crystal	space group	case	functional	volume [Å^3/atom]
Pd4AgAl5	P4/mmm	-	OFR2	14.4
AgLa2NaTe4	P2/m	-	MACE-MPA-0 (machine-learned potential)	33.6
AlGa2ScO6	C2/m	-	DFT-HSE06	10.2
Sn2Co2Ni	P3m1	-	DFT-r2SCAN	15.1
In2SbSe	P4/mmm	-	MACE-MPA-0 (machine-learned potential)	27.2
TeCl	C2/m	-	r²SCAN+D3(BJ)	29.6
ZnRhRuV	F-43m	-	BLYP	14.2
ordered MgHf0.5Zr0.5N2	P2/m	(010) plane strained biaxially by +1.2%	DFT-PBEsol	11.5